DFT results

According to DFT-r2SCAN, tetragonal Li$_{4}$CaLaInTe$_{2}$ (space group P4/nmm) has a density of 3.89 g/cm³, an energy above the convex hull of competing phases of 129 meV/atom, a crystal binding energy relative to isolated atoms of 3.02 eV per atom and a DOS at E$_{F}$ of 0.34 per eV per atom. According to r²SCAN+rVV10, SbSeS5 (space group P1) has a density of 3.03 g/cm³, an energy above the convex hull of competing phases of 106 meV/atom and a crystal binding energy relative to isolated atoms of 2.99 eV per atom. According to r²SCAN+rVV10, tetragonal Ag$_{2}$HgZn$_{2}$ (space group I4mm) has a density of 11.01 g/cm³, an energy above the convex hull of competing phases of 57 meV/atom, a crystal binding energy relative to isolated atoms of 2.07 eV per atom and a DOS at E$_{F}$ of 0.22 per eV per atom. At the r²SCAN+U level, TlVTeO6 (space group Ima2) shows a density of 6.26 g/cm³ and an energy above the convex hull of competing phases of -13 meV/atom. At the r²SCAN+D4 level, hexagonal Pt$_{2}$Te$_{3}$ (space group P6$_{3}$/mmc) shows a density of 10.94 g/cm³, an energy above the convex hull of competing phases of 115 meV/atom and a DOS at E$_{F}$ of 0.59 per eV per atom. At the r²SCAN+rVV10 level, trigonal Sc$_{2}$RhTa$_{3}$O$_{6}$F$_{12}$ (space group P$\bar{3}$) shows a density of 5.39 g/cm³, an energy above the convex hull of competing phases of 63 meV/atom and a crystal binding energy relative to isolated atoms of 6.12 eV per atom. At the DFT-PBEsol level, tetragonal HfZn$_{2}$Al (space group P4/mmm) shows a density of 8.80 g/cm³, an energy above the convex hull of competing phases of -14 meV/atom and a DOS at E$_{F}$ of 0.29 per eV per atom. At the DFT-r2SCAN level, orthorhombic YTc$_{2}$ (space group Pnnm) shows a density of 8.53 g/cm³, an energy above the convex hull of competing phases of 30 meV/atom, a crystal binding energy relative to isolated atoms of 5.69 eV per atom and a DOS at E$_{F}$ of 0.98 per eV per atom. At the DFT-r2SCAN level, AlB2-type yttrium diboride shows a density of 5.04 g/cm³, an energy above the convex hull of competing phases of -5 meV/atom, a crystal binding energy relative to isolated atoms of 6.13 eV per atom and a DOS at E$_{F}$ of 0.28 per eV per atom. Experimentally, it has a density of 5.07 g/cm³ (AlB2 type, X-ray density). According to DFT-r2SCAN, Hg2InPb (space group P4/mmm) has a density of 11.26 g/cm³, a crystal binding energy relative to isolated atoms of 1.50 eV per atom and a DOS at E$_{F}$ of 0.442 per eV per atom. At the DFT-r2SCAN level, MoSiC2 (space group R3m) shows a density of 5.94 g/cm³, an energy above the convex hull of competing phases of 376 meV/atom and a crystal binding energy relative to isolated atoms of 6.23 eV per atom. According to r²SCAN+rVV10, triclinic BiNOF$_{6}$ (space group P$\bar{1}$) (spin-paired calculation) has a density of 4.64 g/cm³ and a crystal binding energy relative to isolated atoms of 3.31 eV per atom. According to DFT-r2SCAN, monoclinic K$_{3}$Bi$_{3}$Ti$_{4}$V$_{2}$O$_{18}$ (space group P2) has a density of 5.60 g/cm³, an energy above the convex hull of competing phases of 34 meV/atom and a crystal binding energy relative to isolated atoms of 5.50 eV per atom. According to DFT-r2SCAN, Fe2AlSi (space group Fm-3m) has a density of 6.48 g/cm³, an energy above the convex hull of competing phases of 33 meV/atom, a crystal binding energy relative to isolated atoms of 4.64 eV per atom and a DOS at E$_{F}$ of 0.63 per eV per atom. At the r²SCAN+rVV10 level, tetragonal Ag$_{3}$AuGa$_{4}$Te$_{8}$ (space group P$\bar{4}$) shows a density of 6.30 g/cm³, an energy above the convex hull of competing phases of 11 meV/atom and a crystal binding energy relative to isolated atoms of 3.12 eV per atom. According to r²SCAN+U, orthorhombic ZnFeO$_{2}$ (space group Fdd2) has a density of 5.25 g/cm³ and an energy above the convex hull of competing phases of 54 meV/atom. At the vdW-DF-cx level, SbAs2Se2 (space group R-3m) shows a density of 6.07 g/cm³, an energy above the convex hull of competing phases of 52 meV/atom and a DOS at E$_{F}$ of 0.49 per eV per atom. At the DFT-r2SCAN level, orthorhombic BiAuO$_{2}$ (space group Pnma) shows a density of 10.14 g/cm³, an energy above the convex hull of competing phases of 80 meV/atom and a crystal binding energy relative to isolated atoms of 3.60 eV per atom. At the DFT-r2SCAN level, Nb3Mo3AlSi (space group R3) shows a density of 8.14 g/cm³, an energy above the convex hull of competing phases of 57 meV/atom, a crystal binding energy relative to isolated atoms of 5.91 eV per atom and a DOS at E$_{F}$ of 0.64 per eV per atom. According to DFT-r2SCAN, rhombohedral In$_{8}$Pb$_{2}$Sn (space group R$\bar{3}$m) has a density of 7.98 g/cm³, a crystal binding energy relative to isolated atoms of 2.52 eV per atom and a DOS at E$_{F}$ of 0.466 per eV per atom. At the DFT-r2SCAN level, tetragonal Fe$_{8}$Co$_{3}$Cu (space group P4/mmm) shows a density of 8.28 g/cm³, an energy above the convex hull of competing phases of 61 meV/atom, a crystal binding energy relative to isolated atoms of 4.68 eV per atom and a DOS at E$_{F}$ of 0.63 per eV per atom. At the r²SCAN+U level, orthorhombic vanadia (V$_{2}$O$_{5}$) (space group P2$_{1}$2$_{1}$2$_{1}$) shows a density of 2.97 g/cm³ and an energy above the convex hull of competing phases of 35 meV/atom. In experiments on V2O5 (shcherbinaite, Pmmn), the density is 3.36 g/cm³ (synthetic). At the rev-vdW-DF2 level, monoclinic HfGeTe$_{4}$ (space group P2$_{1}$/m) (spin-paired calculation) shows a density of 6.42 g/cm³. In experiments on HfGeTe4 (orthorhombic, Cmc21), the density is 7.35 g/cm³ (113 K, X-ray density). At the DFT-r2SCAN level, rhombohedral LaYZnGaGeAsO$_{2}$ (space group R3m) shows a density of 6.02 g/cm³, an energy above the convex hull of competing phases of 79 meV/atom and a crystal binding energy relative to isolated atoms of 4.99 eV per atom. At the DFT-r2SCAN level, hexagonal Rb$_{3}$PtIn (space group P$\bar{6}$m2) shows a density of 3.55 g/cm³, a crystal binding energy relative to isolated atoms of 2.27 eV per atom and a DOS at E$_{F}$ of 0.618 per eV per atom. At the DFT-PBEsol level, orthorhombic Ni$_{2}$CuZn$_{2}$Al$_{10}$ (space group Amm2) shows a density of 4.19 g/cm³, an energy above the convex hull of competing phases of 61 meV/atom and a DOS at E$_{F}$ of 0.38 per eV per atom. At the r²SCAN+rVV10 level, rhombohedral AgBi$_{3}$ (space group R$\bar{3}$m) shows a density of 10.45 g/cm³, an energy above the convex hull of competing phases of 128 meV/atom, a crystal binding energy relative to isolated atoms of 2.57 eV per atom and a DOS at E$_{F}$ of 0.47 per eV per atom. At the r²SCAN+rVV10 level, cubic GeAs$_{4}$Se$_{8}$ (space group F$\bar{4}$3m) shows a density of 5.05 g/cm³, an energy above the convex hull of competing phases of 47 meV/atom and a crystal binding energy relative to isolated atoms of 3.04 eV per atom. At the DFT-r2SCAN level, rhombohedral MgZrH$_{4}$ (space group R$\bar{3}$m) shows a density of 3.70 g/cm³, an energy above the convex hull of competing phases of 22 meV/atom, a crystal binding energy relative to isolated atoms of 3.23 eV per atom and a DOS at E$_{F}$ of 0.09 per eV per atom. According to vdW-DF3-opt2, rhombohedral Bi$_{3}$Se$_{4}$ (space group R$\bar{3}$m) has a density of 7.75 g/cm³, an energy above the convex hull of competing phases of 50 meV/atom and a DOS at E$_{F}$ of 0.37 per eV per atom. According to DFT-r2SCAN, Mg4CdS5 (space group I4/m) has a density of 3.37 g/cm³, an energy above the convex hull of competing phases of 30 meV/atom and a crystal binding energy relative to isolated atoms of 3.74 eV per atom. At the r²SCAN+rVV10 level, monoclinic Ni$_{3}$Mo$_{5}$Si$_{6}$N$_{12}$F$_{12}$ (space group Pm) shows a density of 4.84 g/cm³, an energy above the convex hull of competing phases of 138 meV/atom and a crystal binding energy relative to isolated atoms of 5.41 eV per atom.